Formula, Symmetry, System, Theory, Remark, Result
added Sb atom in a-AlN, -, "charge state -1, EF at midgap, averaged over the lowest-energy site of each cell", DFT (r2SCAN), not checked against measurements; a learned potential made the glass, solution energy (against bulk Sb) 3.95 eV; solution energy (against a free Sb atom) 1.41 eV
Sn–N bond cleavage in SnF₃-NHSn(OH)₃ (a cluster model of an oxidized tin nitride surface) by HF in aqueous solution, -, "3 extra explicit H2O, [etchant] = 1 M, incoming ligand coordinates to the metal first", PBE0-D3(BJ)/SMD//B3LYP-D4, "this method missed its lab check; rough, as its top isn't a saddle; the metal has fewer neighbors than in many solids, so may react far more easily than its film; the metal may hold too few waters; ωB97M-V's barriers on metals are below measured ones; forms with a further bridge, which can be much lower, were left out", "Gibbs energy barrier at 25 °C (largest rise from the reactants or any minimum reached first) 96.3 kJ/mol; log10 of the Eyring rate per bond in s⁻¹ (25 °C, 1 mol/L of etchant) -4.1"
the reaction MoCl4* + H* → MoCl3* + HCl* on Mo/Si-terminated tetragonal MoSi2(110), -, -, RPBE//rev-vdW-DF2, "the path's real top is probably higher; only an estimate, as no saddle converged", activation barrier from the separately adsorbed reactants 1.37 eV
amorphous GaZnO_x (Ga/Zn = 2/1), -, "Ga atom (bonded to 5 O at 1.88 to 2.21 Å), quenched structure 4, no defects", HSE06 on r2SCAN geometries, such values missed their lab check; a learned potential made the glass, quadrupole coupling C_Q of ⁷¹Ga -13.0 MHz
BaF₂, "Fm3̄m, cubic", "CaF2-type, under uniaxial tensile stress along [100]", DFT (r2SCAN), -, true tensile stress (at 1% tensile strain) 0.65 GPa; true tensile stress (at 2.5% tensile strain) 1.65 GPa; true tensile stress (at 5% tensile strain) 3.37 GPa; true tensile stress (at 7.5% tensile strain) 5.13 GPa; true tensile stress (at 10% tensile strain) 6.99 GPa; true tensile stress (at 12.5% tensile strain) 8.92 GPa
RuAl, Pm-3m, Be on Ru's site, optB86b-vdW on r2SCAN geometries, not checked against measurements, solution energy (against bulk Be and bulk Ru) 0.85 eV
interstitial O near the a-HfO₂/a-Al₂O₃ interface, -, "1.9 Å from interface 1 in the amorphous Al₂O₃ layer, with 1 Al and 2 Hf nearest neighbors at charge +2 versus 2 Al and 1 Hf at charge -2", DFT (r2SCAN), one site in one model; the glass itself may hold the carrier; the defect moves or rebonds away from this site; not converged with the cell's size; its depth differs with its charge; the same calculation in HSE06 missed its lab check, transition level above valence band of amorphous HfO2 (+2/0) 0.03 eV
a-Al₂O₃ with OH coverage of 7.2 nm⁻², -, "C atom (in C16H41N4Ta; bonded to 2 H, N and C; one of 6 alike) of reacted Ta(NtBu)(NEt2)3 (turned into C16H41N4Ta (with H2 from the slab, on O)), at a coverage of 0.45/nm²", PBEsol ΔSCF on r2SCAN+rVV10 geometries, "its lab check passed, but had no case like this; one small patch, and a learned potential made the glass; the surface is metastable, as it has a lower form; other products may be lower", "core-level C 1s binding energy (from the vacuum level of the adsorbate-free surface, calibrated to one measured line) 290.76 eV"
"amorphous multicomponent oxide with In, Ga and Zn cations in a mole ratio of 2:1:3", -, "O atom (bonded to 1 In, 1 Ga and 2 Zn; to 2 In, 1 Ga and 2 Zn without the defect; 2.93 Å from the defect) at an O vacancy (charge 0; the missing O was bonded to 2 In and 1 Zn; nearest metals Zn at 1.3 Å, In at 2.1 Å, In at 2.2 Å, Ga at 2.9 Å and Ga at 3.0 Å)", HSE06 on r2SCAN geometries, such values missed their lab check; a learned potential made the glass, quadrupole coupling C_Q of ¹⁷O 4.72 MHz
"cerium-doped Hf₀.₅Zr₀.₅O₂ in the polar Pca2_1 phase, Ce on 12.5% of cation sites", -, "(111) film, -2% biaxial strain, Hf₁₄Zr₁₄Ce₄O₆₄ SQS cell, homogeneous polarization switching via Pbcm with O crossing the cation planes", HSE06 on r2SCAN+rVV10 geometries, not checked against measurements, switching barrier 164.0 meV per formula unit
ordered Hf₀.₅Zr₀.₅O₂, "Pc, monoclinic", "complex formed by gallium incorporated on the hafnium sublattice and yttrium incorporated on the zirconium sublattice, polar orthorhombic phase, Hf and Zr in alternate (001) planes, charge -1, spin 1/2, about C1 symmetry, nucleus: O with 1 Ga at 2.00 Å, 1 Hf at 2.29 Å and 1 Y at 2.42 Å, with the most spin", hybrid DFT (HSE06), this charge is never the stable one, principal ¹⁷O hyperfine value (smallest in size) 70.5 MHz; principal ¹⁷O hyperfine value (middle in size) 72.1 MHz; principal ¹⁷O hyperfine value (largest in size) -295 MHz; core-polarization part of the isotropic ¹⁷O hyperfine coupling 105 MHz
F at the S site of monolayer PdS₂ in the pentagonal phase (free-standing), -, -, hybrid DFT (HSE06), such values missed their lab check, transition level above valence band (+1/0) -0.32 eV; transition level below conduction band (+1/0) 2.51 eV; transition level relative to the vacuum level (+1/0) -6.53 eV; transition level above valence band (0/-1) 1.79 eV; transition level below conduction band (0/-1) 0.40 eV; transition level relative to the vacuum level (0/-1) -4.42 eV